Computed values

When interstitial O near the interface of amorphous Al2O3 on amorphous InGa3Zn2O8 (0.9 Å into the amorphous InGa3Zn2O8 from interface 2, bonded to 1 Al + 1 Ga + 1 O at charge +2, bonded to 1 Ga + 1 In + 1 Zn at charge -2) is calculated with TASK (remark: one site in one model; shallow levels aren't counted; includes a wider rearrangement of the stack; the defect moves or rebonds away from this site; its depth differs with its charge), the stable charge state q at E_F = E_V (amorphous InGa3Zn2O8) is 0.00 e and the charge state of lowest formation energy at the conduction band minimum of amorphous InGa3Zn2O8 is -2 e.